Calculated properties

formula, symmetry, case, theory, remark, result
monoclinic HfO2, P21/c, "Ta on Hf's site, charge 0, spin 1/2, about C1 symmetry, nucleus: O with 1 Ta at 2.14 Å and 3 Hf at 2.17 to 2.27 Å, 2.14 Å from the atom with the most spin", PBEsol on HSE06 geometries, -, Fermi contact hyperfine coupling a_iso of ¹⁷O 2.02 MHz; ¹⁷O anisotropic hfi parameter (A∥ − a)/2 -3.55 MHz; nuclear quadrupole coupling constant of ¹⁷O -1.09 MHz; spin-up minus spin-down electron count in the atom's Voronoi cell 0.039 electrons
bixbyite In2O3, Ia-3, "C on O's site next to a vacancy of O, charge +1, spin 1/2, about C1 symmetry, nucleus: O with 4 In at 2.15 to 2.30 Å, 2.95 Å from the atom with the most spin", DD-PBE0 on HSE06 geometries, this charge is never the stable one, Fermi contact hyperfine coupling a_iso of ¹⁷O -25.3 MHz; ¹⁷O anisotropic hfi parameter (A∥ − a)/2 -8.55 MHz; nuclear quadrupole coupling constant of ¹⁷O 3.10 MHz; spin-up minus spin-down electron count in the atom's Voronoi cell 0.048 electrons
zinc oxide (ZnO), -, "Fe_Zn defect, charge +1, spin 5/2, about C3v symmetry, nucleus: O with 1 Fe at 1.90 Å and 3 Zn at 2.03 Å, 1.9 Å from the atom with the most spin, mean of 4 alike", r2SCAN on HSE06 geometries, in a test radical the isotropic part was over 25% off the all-electron value, Fermi contact hyperfine coupling a_iso of ¹⁷O -14.3 MHz; ¹⁷O anisotropic hfi parameter (A∥ − a)/2 -2.14 MHz
HZO (HfZrO4), "Pc, #7", "V_O–V_O complex, polar orthorhombic phase, Hf and Zr in alternate (001) planes, charge -1, spin 1/2, on the O site with 2 Hf and 2 Zr at a mean 2.19 Å and the O site with 2 Hf and 2 Zr at a mean 2.19 Å, about C1 symmetry, nucleus: O with 2 Hf at 2.04 to 2.13 Å and 1 Zr at 2.16 Å, 3.22 Å from the atom with the most spin", DD-PBE0 on HSE06 geometries, this charge is never the stable one, Fermi contact hyperfine coupling a_iso of ¹⁷O -7.81 MHz; ¹⁷O anisotropic hfi parameter (A∥ − a)/2 -1.83 MHz; nuclear quadrupole coupling constant of ¹⁷O 1.31 MHz; spin-up minus spin-down electron count in the atom's Voronoi cell 0.026 electrons
rutile TiO2, P42/mnm, "vacancy of O, charge 0, spin 1, about C1 symmetry, nucleus: O with 3 Ti at 1.87 to 2.03 Å, 2.03 Å from the atom with the most spin, the lower in isotropic coupling's size of 2 such", HSE, -, Fermi contact hyperfine coupling a_iso of ¹⁷O 2.85 MHz; ¹⁷O anisotropic hfi parameter (A∥ − a)/2 -1.28 MHz; spin-up minus spin-down electron count in the atom's Voronoi cell 0.014 electrons; s-projected spin magnetization within the atom's PAW sphere -0.001 electrons; PAW-sphere p spin population of the atom -0.007 electrons
magnesium oxide (MgO), -, "N_O defect, charge 0, spin 1/2, about D3d symmetry, nucleus: O with 6 Mg at 2.08 to 2.11 Å, 3.01 Å from the atom with the most spin, mean of 6 alike", HSE, -, Fermi contact hyperfine coupling a_iso of ¹⁷O 1.65 MHz; ¹⁷O anisotropic hfi parameter (A∥ − a)/2 -0.12 MHz; nuclear quadrupole coupling constant of ¹⁷O 0.37 MHz; EFG asymmetry parameter η 0.54; spin-up minus spin-down electron count in the atom's Voronoi cell -0.002 electrons; PAW-sphere p spin population of the atom -0.001 electrons
hexagonal lanthanum oxide, "P-3m1, #164", "V_O–V_La complex, charge -2, spin 1/2, on the O site with 4 La at a mean 2.39 Å, about Cs symmetry, nucleus: O with 4 La at 2.34 to 2.42 Å, 2.34 Å from the atom with the most spin, mean of 2 alike", DD-PBE0 on HSE06 geometries, -, Fermi contact hyperfine coupling a_iso of ¹⁷O -3.33 MHz; ¹⁷O anisotropic hfi parameter (A∥ − a)/2 -1.57 MHz; nuclear quadrupole coupling constant of ¹⁷O -0.53 MHz; spin-up minus spin-down electron count in the atom's Voronoi cell 0.058 electrons
monoclinic gallium oxide, -, "V_O–N_O complex, charge 0, spin 1/2, on the O site with 3 Ga at a mean 1.91 Å and the O site with 4 Ga at a mean 2.01 Å, about Cs symmetry, nucleus: O with 3 Ga at 1.84 to 1.94 Å, 3.48 Å from the atom with the most spin, mean of 2 alike", HSE, this charge is never the stable one, Fermi contact hyperfine coupling a_iso of ¹⁷O -7.95 MHz; ¹⁷O anisotropic hfi parameter (A∥ − a)/2 -1.38 MHz; nuclear quadrupole coupling constant of ¹⁷O 6.64 MHz; EFG asymmetry parameter η 0.03; spin-up minus spin-down electron count in the atom's Voronoi cell 0.012 electrons; s-projected spin magnetization within the atom's PAW sphere 0.001 electrons
InGaZnO4, P2/m, "Al on Ga's site next to interstitial F, Ga and Zn ordered in rows, charge 0, spin 1/2, about C1 symmetry, nucleus: O with 1 Ga at 1.83 Å, 1 Al at 2.07 Å and 1 Zn at 2.20 Å, with the most spin", DD-PBE0 on HSE06 geometries, -, Fermi contact hyperfine coupling a_iso of ¹⁷O -44.7 MHz; ¹⁷O anisotropic hfi parameter (A∥ − a)/2 -111 MHz; nuclear quadrupole coupling constant of ¹⁷O -11.2 MHz; spin-up minus spin-down electron count in the atom's Voronoi cell 0.703 electrons
disilicon dinitride oxide (Si2N2O), "Cmc2_1, #36", "Zn_Si defect, charge +1, spin 3/2, about C1 symmetry, nucleus: O with 2 Si at 1.61 to 1.64 Å, 2.64 Å from the atom with the most spin", HSE, not fully relaxed, Fermi contact hyperfine coupling a_iso of ¹⁷O -4.33 MHz; ¹⁷O anisotropic hfi parameter (A∥ − a)/2 -1.59 MHz; nuclear quadrupole coupling constant of ¹⁷O -5.12 MHz; EFG asymmetry parameter η 0.23; spin-up minus spin-down electron count in the atom's Voronoi cell 0.025 electrons; s-projected spin magnetization within the atom's PAW sphere 0.002 electrons
α-alumina, -, "Ge_Al defect, charge -2, spin 1/2, about C3 symmetry, nucleus: O with 3 Al at 1.78 to 1.86 Å, 2.73 Å from the atom with the most spin, mean of 3 alike", HSE, this charge is never the stable one, Fermi contact hyperfine coupling a_iso of ¹⁷O -34.0 MHz; ¹⁷O anisotropic hfi parameter (A∥ − a)/2 -4.59 MHz; nuclear quadrupole coupling constant of ¹⁷O 3.36 MHz; EFG asymmetry parameter η 0.58; spin-up minus spin-down electron count in the atom's Voronoi cell 0.042 electrons; s-projected spin magnetization within the atom's PAW sphere 0.004 electrons
α-quartz silica, -, "N_O–Al_Si complex, charge 0, spin 1, about C1 symmetry, nucleus: O with 1 Si at 1.59 Å and 1 Al at 1.70 Å, 2.71 Å from the atom with the most spin", DD-PBE0 on HSE06 geometries, -, Fermi contact hyperfine coupling a_iso of ¹⁷O -7.34 MHz; ¹⁷O anisotropic hfi parameter (A∥ − a)/2 -3.37 MHz; nuclear quadrupole coupling constant of ¹⁷O -3.61 MHz; spin-up minus spin-down electron count in the atom's Voronoi cell 0.036 electrons
monoclinic zirconia, "P2_1/c, #14", "Cu_Zr defect, charge +2, spin 3/2, about C1 symmetry, nucleus: O with 3 Zr at 2.09 to 2.16 Å, 3.93 Å from the atom with the most spin", r2SCAN on HSE06 geometries, "a lower, rearranged state exists; the ground state is unsure; in a test radical the isotropic part was over 25% off the all-electron value", Fermi contact hyperfine coupling a_iso of ¹⁷O -3.64 MHz; ¹⁷O anisotropic hfi parameter (A∥ − a)/2 -4.28 MHz
4H-silicon carbide, "P6_3mc, #186", "P_Si–O_C complex, 4H polytype, charge +2, spin 1/2, on the hexagonal site of C and the quasi-cubic site of Si, about Cs symmetry, nucleus: O with 3 Si at 1.84 Å, part of the defect, 2.62 Å from the atom with the most spin", HSE, -, Fermi contact hyperfine coupling a_iso of ¹⁷O -92.9 MHz; ¹⁷O anisotropic hfi parameter (A∥ − a)/2 -9.86 MHz; nuclear quadrupole coupling constant of ¹⁷O 6.22 MHz; EFG asymmetry parameter η 0.06; spin-up minus spin-down electron count in the atom's Voronoi cell 0.086 electrons; s-projected spin magnetization within the atom's PAW sphere 0.010 electrons